Task: estimate the r2SCAN result for neutral V$_{\mathrm{O}}$ in trigonal NiP$_{2}$O$_{6}$ (space group P$\bar{3}$1m) (simulation box of 27 atoms) (remark: not the ground state).
Answer: total spin moment per cell 6 Bohr magnetons and maximum local spin moment 1.729 Bohr magnetons